Simulation summary

We ran DFT (r2SCAN) on Cd4SF6 in No. 137 and found that its energy of formation is -2.16 eV/atom.
We ran r²SCAN+U on AcV3(BO3)4 in No. 146 and found that its energy of formation is -2.81 eV/atom.
We ran DFT (r2SCAN) on TlAgCd2F8 in No. 47 and found that its energy of formation is -2.09 eV/atom.
When Rb2CoF6 in Fm-3m is calculated with r²SCAN+U, the energy of formation is -2.50 eV/atom.